DFT results

Al(CH₃)₃Cl* → Al(CH₃)₃* + Cl* on Al/Ir-terminated IrAl(110) / rev-vdW-DF2 (remark: this method puts whole depositions too far uphill; a bond is so stretched that an adsorbate may be little more than its pieces) / reaction energy (each species adsorbed separately): -0.49 eV
the reaction CoHCl* → CoCl* + H* on Co(0001) / RPBE//rev-vdW-DF2 (remark: this method puts whole depositions too far uphill) / reaction energy (each species adsorbed separately): -0.34 eV
a-Ta₂O₅ slab with 4.7 surface OH per nm², reaction [C2H5O]* + MoCl5 → Cl* + [C2H5O]MoCl4 at a full inhibitor layer of ethanol (bound by EtOH + OH* → C2H5O* + H2O; 4.7 per nm²), 1.27 nm² cell / r2SCAN+rVV10 (remark: not checked against measurements; one patch of a glass that a learned potential made; the slab has a lower form) / reaction energy (from the separated reactants to the separated products): -0.15 eV
CH₃CH₂CHC* → CH₃CHCHC* + H* on N/Ti-terminated TiN(100) / r2SCAN+rVV10//rev-vdW-DF2 (remark: not checked against measurements) / reaction energy (each species adsorbed separately): 0.70 eV
(001) facet of CuCl₂, ligand transfer Cl* + H(Me2amd) → Me2amd* + HCl (Me2amd = N,N'-dimethylacetamidinate), which hands Me2amd to a top Cu atom (originally bonded to 4 Cl), 1.67 nm² cell / rev-vdW-DF2//r2SCAN+rVV10 (remark: not checked against measurements; a lower magnetic state may exist; a surface atom is also pulled from its site; its electronic state is in doubt) / reaction energy (from the separated reactants to the adsorbed products, before desorption): 0.84 eV
step HI(ad) + O(ad) → OH(ad) + I(ad) on the Si termination of PtSi(011) (axis convention b < a < c) / RPBE//rev-vdW-DF2 (remark: not checked against measurements; the surface itself rearranges) / reaction energy (each species adsorbed separately): -2.47 eV
*MoN(CO)₃ → *MoN(CO)₂ + *CO on β-Mo₂N(001) (Mo/N-terminated) / r2SCAN+rVV10//rev-vdW-DF2 (remark: this method puts whole depositions too far uphill) / reaction energy (each species adsorbed separately): -0.51 eV
reaction Ru(dmbd)(CO)2* → Ru(CO)2* + dmbd* on Al-terminated RuAl(100), dmbd: 2,3-dimethylbutadiene / optB88-vdW//rev-vdW-DF2 (remark: this method puts whole depositions too far uphill) / reaction energy (each species adsorbed separately): -0.83 eV